Computed values

r2SCAN+rVV10 predicts that Ti₂C in I4₁/amd has a density of states N(E) averaged over approximately EF ± 0.4 eV of 0.672 states/eV per atom.